First-principles data

Calculations on the gas-phase reaction As(NEt2)3 + NH3 → As(NH2)(NEt2)2 + HNEt2 with ωB97M(2)//PBE0-D3(BJ) (remark: not checked against measurements) yield a ΔH_298K for the reaction of 6.2 kJ/mol.

Calculations on the formation of Al(CH2)(CH3)Cl and H2 from Al(CH3)2Cl and a free H atom via gas-phase abstraction with r²SCAN-D4//ωB97X-D3(BJ) yield a 298 K reaction enthalpy of -31.8 kJ/mol.

Calculations on the gas-phase reaction ZrCp2Cl2 + HF → ZrCpFCl2 + CpH with ωB97M-V//PBE0-D3(BJ) (remark: not checked against measurements) yield a ΔH_298K for the reaction of -15.8 kJ/mol, a free energy change ΔG for the reaction at 298 K, 1 bar of -32 kJ/mol, a free energy change ΔG for the reaction at 500 K, 1 bar of -43 kJ/mol and a free energy change ΔG for the reaction at 700 K, 1 bar of -52 kJ/mol.

With r²SCAN-D4//PBE0-D3(BJ), we obtain for the gas-phase reaction Hf(NHEt)(NMe2)3 → Hf(NH2)(NMe2)3 + C2H4 (remark: not checked against measurements) a ΔH_298K for the reaction of 70.1 kJ/mol.

With ωB97M-V//PBE0-D3(BJ), we obtain for the gas-phase reaction MoOI3 → MoOI2 + I (remark: not checked against measurements; unsure, as CCSD(T) disagrees) a ΔH_298K of reaction of 178.2 kJ/mol.

Calculations on the gas-phase silylation MoO2F2 + SiH4 → MoO2(SiH3)F + HF with r²SCAN-D4//ωB97X-D3(BJ) (remark: not checked against measurements; a species has a lower, rearranged form) yield a 298 K reaction enthalpy of 126.7 kJ/mol.

With rev-vdW-DF2//PBE0-D3(BJ), we obtain for the gas-phase reaction Al(CH3CH(CH3)O)Cl2 → Al(CH3CHO)Cl2 + CH3 (remark: not checked against measurements) a ΔH_298K of reaction of 348.2 kJ/mol.

Calculations on the gas-phase reaction Rh(allyl)3 + H2 → Rh(allyl)2H + propene with ωB97M(2)//PBE0-D3(BJ) (remark: not checked against measurements) yield a ΔH_298K for the reaction of 33.8 kJ/mol.